First-principles data

- TiSn2PtSe8 (#1), neutral Se interstitial, 24-atom cell: GAM D(E) averaged from about 0.4 eV below to about 0.4 eV above EF 0.292 states/eV per atom
- MgLa2Au3Ga4 (P-4m2), neutral C interstitial, 30-atom cell, from the pure elements: DFT (PBEsol) formation enthalpy 1.84 eV
- TiNb4WC4 (P-1), Hf substituting for Ti, 1 in 4: OFR2 (remark: doubtful: it includes the strain energy of another functional's geometry) substitution energy E_sub 0.17 eV
- W2B2C (#44): revTPSS D(E) averaged from about 0.4 eV below to about 0.4 eV above EF 0.390 states/eV per atom
- Sr2TeH2 (C2/m): r2SCAN meta-GGA (remark: doubtful) electron band mass 0.40 m_e
- Ni2In3 (#164), Mo incorporated on the Ni sublattice, 1 in 12: HSE06 hybrid DFT (remark: doubtful) substitution energy E_sub 2.55 eV
- antarcticite (CaH12O6Cl2), neutral Cl-site vacancy, 42-atom cell: r2SCAN+rVV10 net μ_spin per cell 1 μB, largest on-site spin moment 0.027 μB
- MoWTl2O8 (#71): MACE-MPA-0 (machine-learned potential) incompressibility 138 GPa